{"formula": "ZrTi2Nb", "sg": "Pmma", "xc": "r2SCAN", "small-sphere absorption in water over the 400–700 nm range [μm²/μm³]": 13, "small-sphere absorption in water over the 700–1350 nm range [μm²/μm³]": 3.8}